r2SCAN with half a core hole run on amorphous In-Ga-Zn oxide (In:Ga:Zn = 2:3:1), O atom (neighbours Ga at 1.84 Å (which has 4 O), Ga at 1.97 Å (4 O), In at 2.20 Å (5 O), In at 2.29 Å (6 O)), defect-free, quenched sample 6, 1 eV broadening, energy scale calibrated to ZnO's measured peak (remark: such values missed their lab check; a learned potential made the glass) finished: onset of the O K-edge absorption (where the cross-section reaches 0.25 Mb) = 532.74 eV, centroid of the O K-edge absorption (over 528 to 548 eV) = 538.85 eV, peak energy of the O K-edge absorption (1st of 3 peaks) = 534.5 eV, peak energy of the O K-edge absorption (2nd of 3 peaks) = 537.4 eV, peak energy of the O K-edge absorption (3rd of 3 peaks) = 542.6 eV
transition-state theory on PBEsol with r2SCAN+rVV10's prefactor run on one Cr adatom at the A step of Au(111), the step with a square microfacet (remark: the same calculation in r2SCAN+rVV10 missed its lab check on barriers; the prefactor is assumed, and may be tenfold off; only a scale, as the barrier is under 3 kT) finished: rate per path of descending the step by exchange (400 °C) = 7.9e+10 s⁻¹
PBE0-D3(BJ)/SMD//B3LYP-D4 run on aqueous reaction Si(CH3)2(OSiH3)(C(CH3)3) + HF → SiF(CH3)2(C(CH3)3) + SiH3(OH), 1 M in pure H2O, no dissociation, no explicit solvent waters (remark: checked against only a few measurements; the continuum hydrates HF too weakly) finished: Gibbs energy of reaction at 25 °C = -34.2 kJ/mol
r2SCAN run on o-HfO2 in #29, vacancy–hydrogen complex (V_O–H_i), charge -1, at a 4-fold site of O, C1 symmetry, local vibrational mode: the 2nd highest of 3 finished: harmonic wavenumber = 1404 cm-1, harmonic wavenumber (D in place of the defect's H) = 1006 cm-1
HISS run on a Si vacancy near the interface of pseudomorphic Si0.5Ge0.5 on Si(001), 7.5 Å into the Si from interface 1, at a site bonded to 4 Si (remark: one site in one model; the same calculation in HSE06 missed its lab check) finished: transition level above valence band of Si0.5Ge0.5 (0/-1) = 0.35 eV, transition level above valence band of Si0.5Ge0.5 (-1/-2) = 0.67 eV
RPBE run on Zr impurity at the Σ7 (321)[-111] symmetric tilt grain boundary of face-centered cubic Rh, 1 solute atom per 0.81 nm² (remark: only its sign in r2SCAN was checked against measurements) finished: Rice-Wang change in the work of separation per solute atom (negative if embrittling) (solute left where the cleavage finds it) = 0.04 eV
PBEsol ΔSCF on r2SCAN+rVV10 geometries run on amorphous SiO2 with 4.1 OH per nm², N atom (in C6H18N3Sn; bonded to 2 C and Sn; one of 3 alike) of the adsorbed product of the step O-H* + Sn(NMe2)4 → O-Sn(NMe2)3* + HNMe2, coverage 0.69 per nm² (remark: its lab check passed, but had no case like this; one small patch, and a learned potential made the glass; the surface is metastable, as it has a lower form; the product may have lower forms) finished: core-level N 1s binding energy (from the vacuum level of the adsorbate-free surface, calibrated to one measured line) = 404.12 eV
RPBE//r2SCAN+rVV10 run on ZrF4 (β polymorph), (-111) surface, reaction Zr(HCOO)3* + F* + HCOOH(g) → Zr(HCOO)4* + HF(g) at a top Zr atom (originally bonded to 6 F), cell area 1.80 nm² (remark: not checked against measurements; a state may be metastable) finished: reaction energy of the ligand's uptake = 0.36 eV
harmonic transition-state theory on rev-vdW-DF2 run on the reaction SiHBr2* → SiHBr* + Br* on Si-terminated hexagonal MoSi2(10-11) (remark: this method missed its lab check on barriers; the surface itself rearranges; a bond is so stretched that an adsorbate may be little more than its pieces; the path may not begin at the reactant's pose) finished: log10 of the forward rate constant in s⁻¹ (200 °C) = 10.4, log10 of the forward rate constant in s⁻¹ (300 °C) = 10.8, log10 of the forward rate constant in s⁻¹ (400 °C) = 11.1
r2SCAN with HSE06 band edges run on cubic GaP, substitutional platinum impurity at the gallium site (Pt_Ga) (remark: such peaks were too low in GaN) finished: emission peak if radiative (electron capture at charge 0) = 1.21 eV
B2GP-PLYP-D3(BJ)//ωB97X-D3(BJ) run on gaseous GaCl(NMe2), name: chloro(dimethylamido)gallium (remark: not checked against measurements; the ion is at best metastable) finished: adiabatic ionization energy = 7.18 eV
optB86b-vdW on r2SCAN geometries run on Re in #194, substitutional germanium (Ge_Re) (remark: not checked against measurements) finished: solution energy (against bulk Ge) = 0.67 eV
r2SCAN+rVV10 run on Mo_2/m-WO3(001) (clean surface), lowest-energy structure found, unreacted with the surface (remark: this method missed its lab check; an atom lies within the surface; may include a change of the surface itself; rests on an intact structure that is metastable against reacting with the surface) finished: binding energy per atom against isolated adatoms (positive if bound) = -0.43 eV, energy to detach one atom as an isolated adatom = -0.85 eV
HSE06 run on rutile O2Ti, substitutional zinc impurity at the titanium site (Zn_Ti), charge -1, spin 1/2, about Cs symmetry, nucleus: O with 2 Ti at 2.09 Å and 1 Zn at 2.11 Å, with the most spin (remark: this charge is never the stable one) finished: principal ¹⁷O hyperfine value (smallest in size) = 79.8 MHz, principal ¹⁷O hyperfine value (middle in size) = 80.2 MHz, principal ¹⁷O hyperfine value (largest in size) = -312 MHz, core-polarization part of the isotropic ¹⁷O hyperfine coupling = 113 MHz
HSE06 run on F interstitial in an amorphous In-Ga mixed oxide (In:Ga = 1:5 by moles of metal), average over sites (remark: a learned potential made the glass; not checked against measurements; a lower hop is often missed; one hop doesn't show how mobile it is) finished: lowest single-hop barrier (charge -1, F moves to another place) = 0.91 eV
ωB97X-D3(BJ) run on formation of GeH2ClSiHCl2 from SiHCl3 and GeH2 via gas-phase insertion finished: Si-Cl distance (broken bond, in the product) = 3.59 Å, Si-Cl Mayer bond order (broken bond, in the product) = 0.04, Si-Ge distance (new bond in the product) = 2.36 Å, Si-Ge Mayer bond order (new bond in the product) = 0.92, Ge-Cl distance (new bond in the product) = 2.16 Å, Ge-Cl Mayer bond order (new bond in the product) = 1.00